Computed values

[r²SCAN] V3CrGa2N2 (#156): G = 114 GPa, Young's modulus = 277 GPa, Poisson's ratio ν = 0.21, density = 6.62 g cm⁻³, bulk modulus = 161 GPa, Ranganathan–Ostoja-Starzewski anisotropy index = 0.11
[r²SCAN] Y8C3OSe4 (#166): ρλ product along the least favorable axis = 32.1 ×10⁻¹⁶ Ω m²
[r²SCAN] BaPd5Ge2 (Immm): Ge quadrupolar coupling magnitude = 37.0 MHz, highest-frequency Ge NQR line = 6.07 MHz
[r²SCAN] Hf2Mn2Ga (#127): Drude plasma energy ħΩ_p = 3.95 eV, RMS Fermi velocity = 4.10 ×10⁵ m/s, product of resistivity and mean free path = 14.1 ×10⁻¹⁶ Ω m², ωp,min = 3.25 eV, maximum plasma frequency = 5.07 eV, figure of merit ρλ along the optimal transport axis = 9.05 ×10⁻¹⁶ Ω m²
[r²SCAN] Y2CuZn4Al3 (#115): ΔEf = -0.38 eV/atom
[r²SCAN] LaCu5Zn7 (#44): Re(ε) at 633 nm = -10, dielectric loss factor ε″ at 633 nm wavelength = 19
[r²SCAN] Nb4GeB2P (#187): average net Bader charge per Nb atom = 1.30 e, average net Bader charge per Ge atom = -0.84 e, average net Bader charge per B atom = -1.57 e, average net Bader charge per P atom = -1.22 e
[r²SCAN] TaPt8 (#139): G = 89.1 GPa, Young's modulus = 241 GPa, Poisson's ratio ν = 0.35, density = 20.8 g cm⁻³, bulk modulus = 274 GPa, Ranganathan–Ostoja-Starzewski anisotropy index = 0.35
[r²SCAN] GdGa (#63): ΔEf = -0.70 eV/atom
[r²SCAN] PdPt5Cu4 (P4/mmm): Vzz at the Pd nucleus = 1.22 ×10²¹ V/m², EFG asymmetry (Pd) = 0.00, Pd quadrupolar coupling magnitude = 19.5 MHz, highest-frequency Pd NQR line = 5.86 MHz
[r2SCAN+U shifted to the HSE06 gap] CsFeCr2O8 (#12): RI at 589 nm (34° from the c axis) = 2.13, refractive index at 589 nm for light polarized at 28° to a = 2.14, refractive index nb at 589 nm = 2.20
[r²SCAN] Ba8PdAg2Au (#10): Ba 5d PDOS at EF (states/eV/Ba atom) = 0.85, Pd 4d PDOS at EF (states/eV/Pd atom) = 0.047, Ag 4d PDOS at EF (states/eV/Ag atom) = 0.020, Au 5d PDOS at EF (states/eV/Au atom) = 0.021
[r2SCAN+rVV10] Ag6Br5Cl (#156): calculated minimum direct band gap = 1.48 eV
[r²SCAN] Sc4Ag3Sn (#123): avg. Bader vol. (Sc) = 12.3 Å^3, avg. Bader vol. (Ag) = 27.6 Å^3, avg. Bader vol. (Sn) = 32.8 Å^3
[r2SCAN+U] Ag2CoMnCl6 (R3): hole effective density of states (Nv) at 300 K = 2.3e+20 per cm³, energy separation to the next valence band of the same spin = 0.00 eV, separation of the valence-band edges of the two spin channels = 0.05 eV
[r2SCAN+U] NaNi2IO6 (#146): DOS effective mass md* of the conduction band = 0.45 m0, effective density of states in the conduction band at 300 K = 7.6e+18 per cm³, energy offset of the next same-spin conduction band = 1.38 eV, absolute energy difference between the majority- and minority-spin conduction band edges = 0.01 eV, hole effective mass = 15 m0, hole DOS effective mass = 12 m0